DFT results

[r2SCAN+rVV10] (101) surface of α-cristobalite SiO₂ with a single-silanol density of 4.9 nm⁻², etch step (*O)SnF3 + HCl(g) → *OH + SnClF3(g) (HCl breaking the last Sn-O back bond; once the site has reacted with 2 HF; Sn in place of the reacting Si atom; the site also has a dative bond to *OH), 1.63 nm² slab model (remark: the saddle covers only part of the step): dipole change Δμ per cell along the outward surface normal (TS minus starting surface) = 0.02 e Å
[r2SCAN+rVV10] Si₀.₅Ge₀.₅(100)-(2×1):F (one F per dimer atom), etch step (*GeF)(*Si)2SiF + HF(g) → (*GeF)(*Si)SiF2 + *SiH (HF breaking the Si-Si back bond), initial d(Si–F) = 1.60 Å, d(Si–Si) = 2.35 and 2.36 Å, d(Si–Ge) = 2.47 Å at the reacting Si, 2.36 Å bond cleaved, 1.22 nm² supercell (remark: one random arrangement of the alloy): dipole change Δμ per cell along the outward surface normal (TS minus starting surface) = 0.08 e Å, partial atomic charge (Hirshfeld) of the reacting F in the transition structure = -0.04 e, partial atomic charge (Hirshfeld) of the reacting H in the transition structure = 0.11 e, change in surface-normal dipole per cell with products adsorbed vs. the pre-reaction surface (outward positive) = 0.01 e Å
[r2SCAN+rVV10] β-Si₃N₄(0001) slab capped with 6.0 OH/nm² and 6.0 NH/nm², etch step (*N)2SiF2 + HF(g) → (*N)SiF3 + *NH (HF breaking the Si-N back bond; once the site has reacted with 1 HF; the site also has a dative bond to *NH2), 1.50 nm² slab model (remark: the surface is metastable, as it has a lower form): change in surface-normal dipole per cell with products adsorbed vs. the pre-reaction surface (outward positive) = -0.08 e Å
[r2SCAN+rVV10] otherwise H-covered Si(001)-2×1, reaction GeH3Cl(g) → GeH3* + Cl* (dissociative adsorption) at the two atoms of one dimer (bare Si and bare Si), 2.36 nm² cell: outward dipole change Δμ per cell (TS − initial surface) = 0.50 e Å, Hirshfeld (stockholder) charge of the reacting Ge atom in the transition structure = 0.32 e, Hirshfeld (stockholder) charge of the reacting Cl atom in the transition structure = 0.01 e, change in the cell's outward dipole (with the products adsorbed, from the surface before the step) = -0.05 e Å
[r2SCAN+rVV10] a-Ta₂O₅ (4.7 OH/nm²), reaction O-H* + HfCp(NMe2)3 → O-Hf(C5H5)(NMe2)2* + HNMe2 (first ligand exchange), lateral cell size 1.27 nm² (remark: one patch of a glass that a learned potential made): outward dipole moment change Δμ per cell after the reaction step, relative to the surface before it, excluding any gas-phase product = 0.33 e Å
[r2SCAN+rVV10] slab of Ge(111) whose top-layer atoms are each capped with one H, etch step (*Ge)3GeF + H2O(g) → (*Ge)2GeF(OH) + *GeH (H2O breaking the Ge-Ge back bond), 1.25 nm² slab model: dipole change Δμ per cell along the outward surface normal (TS minus starting surface) = 0.19 e Å, partial atomic charge (Hirshfeld) of the reacting O in the transition structure = -0.21 e, partial atomic charge (Hirshfeld) of the reacting H in the transition structure = 0.01 e, change in surface-normal dipole per cell with products adsorbed vs. the pre-reaction surface (outward positive) = 0.13 e Å
[r2SCAN+rVV10] (2 × 2) reconstruction of H-covered GaP(001), reaction InCl(g) → InCl* (adsorption of a growth species), one H on each dimer, 1.18 nm² cell: change in the cell's outward dipole (with the molecule adsorbed, from the slab before adsorption) = 0.04 e Å
[r2SCAN+rVV10] bare (100) surface of MgO, etch step *OH + *OH → *O + H2O(g) (H2O forming from OH and a neighbouring OH; once the site has reacted with 2 HBr), 1.41 nm² slab model (remark: the saddle covers only a later part of the step): dipole change Δμ per cell along the outward surface normal (TS minus starting surface) = 0.40 e Å
[r2SCAN+rVV10] clean AlN(11-20), neutral Y atom on Al's site, 1.07 nm² cell: change in the cell's outward dipole (with Y in the top atomic layer, from the slab with Y in the fifth atomic layer) = 0.42 e Å, change in the cell's outward dipole (with Y in the second atomic layer, from the slab with Y in the fifth atomic layer) = -0.01 e Å, change in the cell's outward dipole (with Y in the third atomic layer, from the slab with Y in the fifth atomic layer) = 0.07 e Å, change in the cell's outward dipole (with Y in the fourth atomic layer, from the slab with Y in the fifth atomic layer) = -0.01 e Å